Task: estimate the r²SCAN+rVV10 result for the (102) surface plane of Tl₃S₂ in Pm.
Answer: surface energy 0.37 J/m^2

Q: What does DFT-r2SCAN give for the (112) surface plane of LiCu₂PS₄ in I4̄2m?
A: The surface energy is 0.43 J/m^2.

Q: What does DFT-r2SCAN give for the (211) surface plane of CsCl-type MnZn?
A: The surface energy is 1.50 J/m^2.

Q: What does r²SCAN+rVV10 give for the (0001) surface plane of CsTa(PO₄)₂ in P3̄ (remark: may be polar)?
A: The surface energy is 1.22 J/m^2.